Formula	Symmetry	Case	Method	Remark	Result
LiCu$_{3}$MnS$_{4}$	P-43m	neutral Cu$_{Mn}$, supercell size: 36 atoms	OFR2	doubtful: the average over energy may be far from the value at the Fermi level itself, and can even change the other way	density of states within about 0.4 eV of the Fermi level 0.552 states/eV per atom; spin polarisation near the Fermi level 45.29 %
Mn$_{2}$AlSi	I4/mmm	-	DFT (r2SCAN)	-	energy of formation -0.30 eV per atom
K$_{2}$BaMnV$_{2}$O$_{8}$	P-3m1	neutral Vac$_{O}$ (2-fold site), supercell size: 28 atoms, reference: pure elements	DFT-PBEsol	-	defect formation energy 5.29 eV
Zr$_{2}$PtPdCu$_{2}$In$_{2}$	P-4m2	neutral In$_{Pd}$, supercell size: 32 atoms, reference: pure elements	TM	doubtful: it includes the strain energy of another functional's geometry	defect formation energy 1.75 eV
ordered Zr$_{2.5}$Ti$_{0.5}$Zn$_{2}$ (110) surface	P4/mmm	9.2 Å slab	hybrid DFT (HSE06)	-	density of states within about 0.2 eV of the Fermi level 0.570 states/eV per atom
Hf$_{2}$TiCrN$_{4}$	I-4m2	Fe$_{Cr}$, on 1 of 4 sublattice sites	DFT-PBEsol	doubtful	net spin moment of the cell 10.56 μB
MgV$_{3}$O$_{4}$F$_{4}$	Pm	neutral Vac$_{V}$ (next to 6 O), supercell size: 24 atoms	TPSS	-	net spin moment of the cell 5 μB; largest spin moment on one atom 1.446 μB
Ca$_{2}$PtPd$_{3}$Si$_{4}$	C222	Ge$_{Si}$ (site 3 of 3), on 1 of 12 sublattice sites	DFT (r2SCAN)	-	density of states within about 0.4 eV of the Fermi level 0.408 states/eV per atom
Mg4RhAg	P4/mmm	Zn substituting for Ag, 1 in 4	SCAN	doubtful: it includes the strain energy of another functional's geometry	substitution energy 0.41 eV
γ-MoC	-	Ag$_{Mo}$, on 1 of 18 sublattice sites	DFT (r2SCAN)	-	density of states within about 0.4 eV of the Fermi level 0.279 states/eV per atom
K$_{2}$HfH$_{6}$	P-62m	-	G0W0+BSE	-	binding energy of the lowest direct exciton 1.120 eV; energy of the lowest bright exciton 5.513 eV; refractive index at 589 nm with excitons 1.981
Ti$_{3}$Ta$_{2}$C$_{4}$ (001) surface	C2/m	19.6 Å slab	hybrid DFT (HSE06)	-	work function 3.78 eV